Simulation summary

Formula, Case, Theory, "r(Y-F) at the TS, bond formed [angstrom]", "O-H distance at the transition state (a bond that the reaction forms, shorter of two) [Å]", "O-H distance at the transition state (a bond that the reaction forms, longer of two) [Å]", "Fluorine-hydrogen distance in the transition-state geometry, for the bond that breaks [angstrom]", "Oxygen-hydrogen distance in the transition-state geometry, for the bond that breaks [angstrom]", Length of the shortest of 3 scissile O-Y bonds in the transition-state geometry [angstrom]
"hydroxylated bixbyite Y2O3(111), with 3.1 bridging OH per nm²", "etch step *Y + *OH + HF(g) + H2O(g) → *Y-F + H2O(g) + H2O(g) (HF turning OH into H2O, with H2O as the proton's relay), 1.94 nm² cell", r2SCAN+rVV10, 2.57, 1.37, 1.47, 1.00, 1.10, 2.61